gas-phase protolysis Pt(CH3)(NH2)(cod) + NH3 → Pt(NH2)2(cod) + CH4, cod: 1,5-cyclooctadiene by ωB97X-D3(BJ) => reacting Pt-C bond length in reactant 1 2.05 Å, MBO(Pt–C) for the reacting bond in the first reactant 0.91, Pt Hirshfeld charge (first reactant) 0.41 e, length of the hydrogen–nitrogen bond that reacts in the second reactant 1.01 Å, Mayer bond order of the reacting H-N bond in the second reactant 1.00
amorphous In-Ga-Zn oxide (In:Ga:Zn = 1:1:4), In atom (bonded to 6 O; 3.74 Å from the defect) at interstitial H (charge +1; as a hydroxyl; nearest metals Zn at 2.4 Å, Zn at 2.5 Å, Zn at 2.5 Å, Zn at 2.7 Å and In at 3.2 Å) by HSE06 on r²SCAN geometries (remark: such values missed their lab check, which had only other elements; a learned potential made the glass) => ¹¹⁵In quadrupolar coupling constant C_Q 45 MHz
organosilicate glass (SiCOH) with one methyl group to each Si (modelled as Si22C22O33H66), reaction Si-O + H2S → Si-SH + H-O of one molecule with one Si-O bond, at one 1.61 Å bond picked as typical, with the attacked Si bonded to 3 O and 1 C, and the leaving O to 2 Si at an angle of 149° to the bond by rev-vdW-DF2 on r²SCAN+rVV10 geometries (remark: barely checked against measurements; the glass is a bond-switching model; probably about 0.2 eV too low, to judge by coupled cluster on molecules; a higher saddle may lie on the way) => energy of the activated complex relative to the free gas and the bare glass 1.71 eV, Ea (from the molecule's lowest state next to the bond) 2.14 eV
Rh(211) surface under thermal ALD of Rh with [RhCl(CO)2]2 and N2H4 supplied in turn, doses: 10 Pa for 2 s then 100 Pa for 10 s, with 5 s purges by a mean-field microkinetic model on r²SCAN+rVV10//rev-vdW-DF2 (worse than guessing on published processes) (remark: this model missed its lab check; every site acts as a step edge in the model; the model has no sink for the precursor's carbon, so any that stays limits growth; the slab's lower magnetic state isn't used) => lower limit of the ALD temperature window (scanned from 50 to 400 °C) 75 °C
oxygen-doped 2H-MoSe2 (P63/mmc) at a doping level of 6.7×10²⁰ atoms/cm³ (2.08% Se-site substitution), bulk layered crystal, periodic array of neutral dopants, at the undoped r2SCAN+rVV10 lattice, no spin-orbit coupling by TASK on r²SCAN+rVV10 geometries (remark: not checked against measurements) => doping-induced valence band edge shift (aligned at the host cores) 0.040 eV, unfolded weight at the valence band edge Ev 96 %, atom-projected weight of O at the valence band edge EV 1.3 %, ΔEC on doping (host-core aligned) 0.037 eV, spectral weight PKm(k) of the conduction band edge state 87 %, O character of the CBM 0.4 %
m-phase HfO2(001) on an amorphous SiO2 layer, Si atom (bonded to 4 O at 1.58 to 1.80 Å; 3.1 Å from the defect's centre; 3.8 Å into the amorphous SiO2 from the interface) at an O vacancy (charge +2; 2.0 Å into the amorphous SiO2 from the interface) in a stack by r²SCAN ΔSCF on HSE06 geometries (remark: atoms' shifts narrowly missed their lab check; one small model of the interface; atoms move off their sites; the frozen core made Si's shifts 12% too large in test molecules) => Si 2p chemical shift from the average binding energy in the bulk-like region of the amorphous SiO2 in the absence of the defect 1.52 eV
GaN (gallium nitride), Ca-for-Ga substitution neighboring a Cd-for-Ga substitution, charge -1, spin 1/2, about Cs symmetry, nucleus: Cd with 4 N at 2.15 to 2.18 Å, part of the defect, 2.18 Å from the atom with the most spin by DD-PBE0 on HSE06 geometries => net unpaired spin inside the atomic Voronoi polyhedron 0.019 electrons
CH3C(CH)O on Al-terminated NiAl(100) by rev-vdW-DF2 => d(C_ads–Al_surf), shortest 2.05 Å, d(O_ads–Al_surf), shortest 1.83 Å, largest C-H bond length inside the adsorbate 1.10 Å, longest C-C bond length in the adsorbate 1.50 Å, internal C-O bond length of the adsorbate 1.31 Å